DFT results

Crystal, Symmetry, Method, Total magnetic moment per atom [μB/atom]
FrSrSb, "P-6m2, #187", r2SCAN+rVV10, 0.0
Ta2Si4C7, "P-3m1, #164", DFT (PBE), 0.0
Si2H5O(OH), "P1, #1", r2SCAN+D4, 0.0
RuNbO4, "Pc, #7", DFT (r2SCAN), 0.0
KLuCo2O5, "P4/mmm, #123", r2SCAN+U, 0.0
HfIr, P4/mmm, DFT (r2SCAN), 0.0
Y6NiAl2, "Cm, #8", DFT (r2SCAN), 0.0
Y2Cr3O12, R3, r2SCAN+U, 0.0
LiSrIr, "Pnma, #62", DFT (r2SCAN), 0.0
Co3GeSi2, "P21, #4", DFT (r2SCAN), 0.0
PtPoO4, "Pbcn, #60", r2SCAN+rVV10, 0.0
BeCo(SeO3)2, "P21, #4", r2SCAN+U, 0.0
tantalum dioxybromide, "Cmcm, #63", DFT (r2SCAN), 0.0
VW2Be3, P63/mmc, DFT (r2SCAN), 0.2
NiTcF6, I4/m, r2SCAN+U, 0.6
NaLaNi2O6, P3m1, DFT (r2SCAN), 0.0